Simulation summary

With HISS+SOC, we obtain for rhombohedral IrNaS2 (R-3m) a calculated E_gap of 2.9 eV.
With HSE, we obtain for wurtzite MgSe (P63mc) (-1% isotropic strain within the (0001) plane) a calculated E_gap of 3.7 eV. As measured, unstrained MgSe (zincblende, F-43m) has a band gap of 4.0 eV.
With GGA-PBEsol, we obtain for tetragonal AlNb2W3 (P4/mmm) a calculated E_gap of 0.0 eV.
Calculations on CaI2 (R-3m) with DD-RSH-CAM yield a calculated E_gap of 6.1 eV. As measured, CaI2 (P-3m1) has a band gap of 6.0 eV.
With DD-r2SCANH, we obtain for orthorhombic Cl2LiTl (Cmcm) (at the lattice parameters of LiTlBr2) a calculated E_gap of 5.9 eV.
Calculations on rhombohedral STeW (R3m) (-1% isotropic strain within the (0001) plane) with HSE06+D3(BJ) yield a calculated E_gap of 1.1 eV.
Calculations on rhombohedral AgGa2Pt2Zn2 (R-3m) with SCAN yield a calculated E_gap of 0.0 eV.
With HSE, we obtain for hexagonal AgInZr (P63/mmc) a calculated E_gap of 0.0 eV.
With rVV10, we obtain for orthorhombic Cl3F (Cmc21) (under an applied pressure of 4 GPa) a calculated E_gap of 1.6 eV.
Calculations on trigonal BrClSr2Te (P3m1) with HSE06+D3(BJ) yield a calculated E_gap of 3.8 eV.
With vdW-DF3-opt2, we obtain for tetragonal O4Ru (I-42m) (under an applied pressure of 3 GPa) a calculated E_gap of 2.0 eV.
With sX-LDA, we obtain for rhombohedral BeMg4S3Te2 (R3m) a calculated E_gap of 1.5 eV.
With r²SCAN, we obtain for hexagonal C2GaMgV4 (P-6m2) a calculated E_gap of 0.0 eV.
Calculations on LiNbO3-type MgO3Ti (+2% isotropic strain within the (10-10) plane) with DD-r2SCANH yield a calculated E_gap of 5.8 eV. Experimentally, unstrained MgO3Ti (R-3) has a band gap of 3.7 eV (298 K).
With PBEsol+D3(BJ), we obtain for monoclinic Cu2Lu2S3Se3Sr2 (Cm) (uniaxial strain ∥ [010]: -1.5%) a calculated E_gap of 1.0 eV.
With r²SCAN, we obtain for tetragonal LaNRu2Si2 (I4/mmm) (uniaxial strain ∥ [110]: +3%) a calculated E_gap of 0.0 eV.